{"compound": "cubic thorium monosulfide(1 1 0) slab", "space_group": "Fm-3m", "system": "slab thickness = 8.0 Å", "method": "DFT-LDA", "remark": "doubtful", "density of states within about 0.2 eV of the Fermi level [states/eV per atom]": 1.249}
{"compound": "monoclinic ordered Sn0.5Ge0.5Se2", "space_group": "P2/m", "system": "2D sheet, 4 ML", "method": "DFT-LDA", "density of states within about 0.2 eV of the Fermi level [states/eV per atom]": 0.145}
{"compound": "rock-salt ZrN", "space_group": "Fm-3m", "system": "(001) surface, 13.8 Å film", "method": "DFT-LDA", "density of states within about 0.2 eV of the Fermi level [states/eV per atom]": 0.281}
{"compound": "orthorhombic Ag2Mg", "space_group": "Immm", "method": "PBE+SOC", "density of states within about 0.2 eV of the Fermi level [states/eV per atom]": 0.282, "mean Fermi velocity [10⁵ m/s]": 12.73}